Simulation summary

compound & space group & system & functional & remark & result \\
\hline
α′-Ag$_{3}$In & Pm-3m & - & LAK & not checked against measurements & ballistic conductance per unit area across the (001) plane 0.790 ×10¹⁵ S/m²; ballistic conductance per unit area across the (110) plane 0.843 ×10¹⁵ S/m²; ballistic conductance per unit area across the (111) plane 0.832 ×10¹⁵ S/m²; ⟨G/A⟩ in the ballistic limit, averaged over all plane normals 0.822 ×10¹⁵ S/m² \\
Ru(0001) with 4.0 F/nm² on the terrace & - & etch step *RuO2F + *F → RuO2F2(g) (the Ru is an adatom, and takes F from the terrace), lateral cell area of 1.01 nm² & r2SCAN+rVV10 & a structure isn't fully relaxed & r(Ru-F) at the TS, bond formed 2.71 Å; Ru–F distance at the saddle point, shorter of two bonds broken by the reaction 2.46 Å; r‡(Ru-F), longer of two cleaved bonds 2.92 Å; lower limit of the imaginary vibrational frequency at the transition state 113 cm-1 \\
monoclinic zirconium dioxide & P2$_{1}$/c & point defect $\mathrm{Ge_{Zr}}$, net magnetization 1 μB (q = -1), 0 μB (q = -2) & DD-r2SCAN & one charge is never the lowest (negative U) & configuration coordinate displacement ΔQ for the -1/-2 transition 1.86 amu^½ Å; maximum displacement of any atom between the q = -1 and q = -2 geometries 0.14 Å \\
face-centered cubic rhodium metal & - & point defect $\mathrm{Ga_{Rh}}$ & r2SCAN & the same calculation in PBEsol missed its lab check & relaxation volume 0.2 Å3; biaxial strain coefficient of the formation energy, (111) plane, tensile strain positive -5 meV/%; strain coefficient of the formation energy for uniaxial stress along [100], tension positive -1 meV/% \\
substitutional N at the O site in amorphous InGaZnO$_{4}$ & - & at an O site originally bonded to Ga at 1.92 Å, Zn at 2.00 Å, Ga at 2.11 Å, In at 2.25 Å, Fermi level at the conduction band minimum, against ½N2 and ½O2 & DD-PBE0 & a learned potential made the glass; not checked against measurements, and a related check on crystals missed; a single hole may be bound too weakly; one site in one model & E$_{form}$, charge state 0 4.89 eV \\
gaseous SeMeBr & - & name: bromo(methyl)selenium & PBE0-D3(BJ)//ωB97X-D3(BJ) & not checked against measurements & ionisation energy (vertical) 8.60 eV; adiabatic ionization energy 8.52 eV; vertical electron affinity 0.41 eV; adiabatic electron affinity (AEA) 1.60 eV; negative-ion vertical detachment energy 2.78 eV \\
wurtzite GaN alloyed with Zn and Ti at 16.7% and 16.7% of the cation sites, respectively & - & (0001) film, biaxial strain ε = 0%, one quasi-random cation arrangement in a Ga$_{32}$Zn$_{8}$Ti$_{8}$N$_{48}$ cell & LDA & the same calculation in r2SCAN+rVV10 missed its lab check & ε$_{∞}$,⊥ 6.66; high-frequency dielectric constant parallel to the c axis 6.97 \\
bare NiAl(110) & - & surface Al atom (bonded to 6 Ni and 2 Al, and to 2 O of the adsorbate; 0.3 Å above the adsorbate-free surface's top heavy atom) beside reacted O3 (split into 3 × O (on Al and Ni)), coverage 1.08 per nm² & PBEsol ΔSCF on r2SCAN+rVV10 geometries & its lab check passed, but had no case like this; other products may be lower & Al 2p3/2 binding energy shift relative to the substrate peak 0.58 eV \\
Hf$_{0.5}$Zr$_{0.5}$O$_{2}$ (polar orthorhombic, No. 29) doped with Sc on 6.25% of cation sites and F on 3.12% of anion sites & - & mechanically free, single Hf$_{15}$Zr$_{15}$Sc$_{2}$O$_{62}$F$_{2}$ SQS, monodomain, long axis as 1, polarization as 3, sign of P taken from the fluorite reference & PBEsol & not checked against measurements & piezoelectric stress constant e33 -1.32 C/m²; piezoelectric stress constant e31 -1.52 C/m²; piezoelectric stress constant e32 -1.54 C/m²; piezoelectric stress constant e15 -0.26 C/m²; piezoelectric stress constant e24 0.65 C/m² \\
baddeleyite-type hafnia & - & point defect $\mathrm{F_{i}}$, total magnetic moment 2 μB for q = +1 and 1 μB for q = 0, metastable configuration at q = 0 & r2SCAN & the same atoms are lower as another defect; one charge would lose its carrier to a band; from an extrapolated curve; such values missed their lab check & E(q = +1, R$_{eq}$ of q = 0) − E(q = +1, R$_{eq}$ of q = +1) 0.93 eV; S (q = +1, from the q = 0 geometry) 31 \\
Pnma Rh2Si(010) with one adsorbed N atom per cell & - & slab cell with in-plane area A = 80 Å^2 & LAK + Boltzmann transport & the same calculation in r2SCAN missed its lab check on pure metals; a wider cell would probably scatter more & 1 - p (0 for a specular surface) 0.659; excess resistivity × film thickness per surface, thick-film limit, mean over current directions 15.78 μΩ cm nm; resistivity increase due to surface scattering times film thickness, per surface, for thick films carrying current along [100] 20.93 μΩ cm nm; resistivity increase due to surface scattering times film thickness, per surface, for thick films carrying current along [001] 10.63 μΩ cm nm; diffuse electron scattering cross section per defect 16.0 Å²; Δ(ρt)/n$_{d}$ with n$_{d}$ in nm⁻² (clean surface as reference) 3.84 μΩ cm nm \\
non-crystalline In-Zn oxide of metal composition In:Zn = 1:5 & - & In atom (neighbours O at 2.10, 2.13, 2.18, 2.25 and 2.30 Å; H at 2.05 Å; nearest metal Zn at 2.72 Å; 2.05 Å from the defect) at interstitial H (charge 0; as H on metal; nearest metals Zn at 1.8 Å, In at 2.0 Å, Zn at 2.8 Å, Zn at 2.9 Å and Zn at 3.0 Å) & HSE06 on r2SCAN geometries & a learned potential made the glass; the structure isn't a minimum in HSE06; this method's Ga and In couplings were 30 to 70% too small in two measured radicals; the isotropic part lacks core polarization; this form is never the stable one in HSE06 & ¹¹⁵In isotropic hyperfine coupling constant -210 MHz; principal hyperfine parameter A$_{ii}$ of ¹¹⁵In (smallest in magnitude) -157 MHz; ¹¹⁵In hyperfine coupling tensor principal component (intermediate in magnitude) -235 MHz; ¹¹⁵In A-tensor principal value (largest by absolute value) -240 MHz \\